First-principles data

- Ni3Ge on top of Ge(111): r2SCAN meta-GGA γ_int 0.78 J/m²
- Hf3Rh5 on top of diamond(111): r2SCAN meta-GGA γ_int 3.75 J/m²
- tin impurity on the gallium site at the Al(001)/GaAs(001) interface, arsenic-terminated, 1.56×10¹⁴ atoms/cm²: r2SCAN meta-GGA (remark: the Fermi level reaches a band edge; an idealized interface; this method failed its lab check on Si and Ge) change in n-type Schottky barrier height (doped − undoped) -0.47 eV
- monoclinic Y2SiO5(10-1)/zinc-blende ZnTe(110) interface: r2SCAN+rVV10 separation work 0.74 J/m², closest atomic contact across the interface 1.95 Å, interfacial dipole energy -0.60 eV
- rhombohedral La4Ti3O12(0001)/aragonite-type NdBO3(011) interface: r2SCAN+rVV10 separation work 1.69 J/m², closest atomic contact across the interface 2.36 Å, interfacial dipole energy 0.36 eV
- Pt on diamond(001): r2SCAN meta-GGA γ_int 3.42 J/m²
- LaC2 on top of InAlAs2(110): r2SCAN meta-GGA γ_int 0.08 J/m²
- a-ZrO2 covered by Co3Ca: r2SCAN meta-GGA (remark: a learned potential made the glass) separated-electrode WF 2.849 eV, work per unit area to separate the interface without relaxation 2.822 J/m²